Computed values

crystal & case & theory & remark & Si 2p3/2 core ionization energy (relative to the vacuum level of the surface with no adsorbate, calibrated using one experimental peak) [eV] & Si 2p3/2 chemical shift referenced to the substrate's own Si 2p3/2 line [eV] \\
\hline
clean β-Si3N4(10-10) slab & surface Si atom (bonded to 3 N, and to O of the adsorbate; 0.3 Å above the adsorbate-free surface's top heavy atom; one of 2 alike) beside reacted acetylacetone (enol) (split into C5H7O2 (on Si) and H (on N)), adsorbed at an areal density of 0.76/nm² & HSE06 ΔSCF on r²SCAN+rVV10 geometries & its lab check passed, but had no case like this; other products may be lower & 108.21 & 0.78 \\
Si(111) slab with every first-layer Si terminated by a single OH & surface Si atom (bonded to O and 2 Si, and to O of the adsorbate; 1.4 Å below the adsorbate-free surface's top heavy atom) beside reacted MoO2Cl2 (split into Cl2MoO (on O) and O (on Si)), adsorbed at an areal density of 0.87/nm² & HSE06 ΔSCF on r²SCAN+rVV10 geometries & its lab check passed, but had no case like this; an idealized termination; other products may be lower & 105.27 & 1.48 \\
siloxane-terminated α-quartz SiO2(0001) surface & surface Si atom (bonded to 3 O, and to Cl of the adsorbate; 0.6 Å below the adsorbate-free surface's top heavy atom) beside the adsorbed product of the step HfCl4 → HfCl3* + Cl*, adsorbed at an areal density of 0.70/nm² & HSE06 ΔSCF on r²SCAN+rVV10 geometries & its lab check passed, but had no case like this; the product may have lower forms & 109.05 & 0.02 \\